Computed values

Calculations on an O–La defect pair (O_i–La_Al) in sapphire (aluminum(III) oxide) (charge 0, C1 symmetry, atom: the defect's O, with 1 O, 1 Al and 1 La as neighbours) with DFT-r2SCAN yield a highest single-atom vibrational wavenumber with all other atoms frozen of 839 cm⁻¹, an Einstein wavenumber along the intermediate principal axis (all other atoms fixed) of 651 cm⁻¹ and a single-atom vibrational frequency in the softest direction with all other atoms frozen of 384 cm⁻¹.
With DFT-r2SCAN, we obtain for Al at the La position (Al_La) in hexagonal lanthanum sesquioxide [P-3m1] (charge -1, Cs but nearly C3v symmetry, atom: the defect's Al, with 4 O as neighbours) a highest single-atom vibrational wavenumber with all other atoms frozen of 516 cm⁻¹, an Einstein wavenumber along the intermediate principal axis (all other atoms fixed) of 512 cm⁻¹ and a single-atom vibrational frequency in the softest direction with all other atoms frozen of 449 cm⁻¹.
Calculations on Be on Ga's site next to Ca on Ga's site in beta-Ga2O3 [C2/m] (charge -1, at a 4-fold site of Ga and a 6-fold site of Ga, C1 symmetry, atom: the defect's Be, with 4 O as neighbours) with DFT-r2SCAN yield a highest single-atom vibrational wavenumber with all other atoms frozen of 659 cm⁻¹, an Einstein wavenumber along the intermediate principal axis (all other atoms fixed) of 624 cm⁻¹ and a single-atom vibrational frequency in the softest direction with all other atoms frozen of 517 cm⁻¹.
Calculations on N on P's site next to Si on Ga's site in zinc-blende GaP [F-43m] (charge 0, C3v symmetry, atom: the defect's N, with 1 Si and 3 Ga as neighbours) with DFT-r2SCAN yield a highest single-atom vibrational wavenumber with all other atoms frozen of 481 cm⁻¹, an Einstein wavenumber along the intermediate principal axis (all other atoms fixed) of 363 cm⁻¹ and a single-atom vibrational frequency in the softest direction with all other atoms frozen of 362 cm⁻¹.
With DFT-r2SCAN, we obtain for a vacancy–Si defect pair (Vac_Ga–Si_As) in zinc-blende gallium monoarsenide (charge -2, C3v symmetry, atom: the defect's Si, with 3 Ga as neighbours) (remark: a nearby empty level may soften the modes too much) a highest single-atom vibrational wavenumber with all other atoms frozen of 337 cm⁻¹, an Einstein wavenumber along the intermediate principal axis (all other atoms fixed) of 337 cm⁻¹ and a single-atom vibrational frequency in the softest direction with all other atoms frozen of 149 cm⁻¹.
Calculations on a vacancy of Al next to interstitial H in rhombohedral LaAlO3 [R-3c] (charge -2, C1 symmetry, atom: the defect's H, with 1 O and 4 La as neighbours) with DFT-r2SCAN (remark: the structure changed as it relaxed) yield a highest single-atom vibrational wavenumber with all other atoms frozen of 3385 cm⁻¹, an Einstein wavenumber along the intermediate principal axis (all other atoms fixed) of 694 cm⁻¹ and a single-atom vibrational frequency in the softest direction with all other atoms frozen of 674 cm⁻¹.
Calculations on a vacancy–P defect pair (Vac_Si–P_Si) in zirconium(IV) silicate [I4_1/amd] (charge 0, Cs symmetry, atom: the defect's P, with 4 O as neighbours) with DFT-r2SCAN yield a highest single-atom vibrational wavenumber with all other atoms frozen of 794 cm⁻¹, an Einstein wavenumber along the intermediate principal axis (all other atoms fixed) of 727 cm⁻¹ and a single-atom vibrational frequency in the softest direction with all other atoms frozen of 682 cm⁻¹.
Calculations on a N–B defect pair (N_O–B_Mg) in magnesium monoxide [Fm-3m] (charge 0, Cs symmetry, atom: the defect's B, with 1 N, 2 O and 3 Mg as neighbours) with DFT-r2SCAN yield a highest single-atom vibrational wavenumber with all other atoms frozen of 1025 cm⁻¹, an Einstein wavenumber along the intermediate principal axis (all other atoms fixed) of 827 cm⁻¹ and a single-atom vibrational frequency in the softest direction with all other atoms frozen of 672 cm⁻¹.